DFT (PBEsol) gives NbOsSb (F$\bar{4}$3m) (remark: without LO-TO splitting) a top zone-centre optical mode of 200 cm⁻¹.